Calculated properties

rVV10 predicts that an ultrathin sheet of SnHgSe2 (two layers, parallel, Se over Se) (remark: doubtful) has an EA of 4.5 eV.

LDA predicts that an ultrathin sheet of SrH2S2 (two layers, parallel, H over S) has an EA of 1.9 eV.